At the PBEsol ΔSCF on r²SCAN+rVV10 geometries level, a surface O atom (bonded to H and Si, and to Zr of the adsorbate; level with the adsorbate-free surface's top heavy atom) beside intact adsorbed ZrI4 on (101)-oriented α-cristobalite SiO₂ with a single-silanol surface concentration of 4.9 × 10¹⁴ cm⁻² (0.61 nm⁻² coverage) (remark: its lab check passed, but had no case like this) shows a BE(O 1s) relative to E_vac of the surface prior to adsorption (single-line experimental calibration) of 538.88 eV and an O 1s chemical shift referenced to the substrate's own O 1s line of 0.93 eV.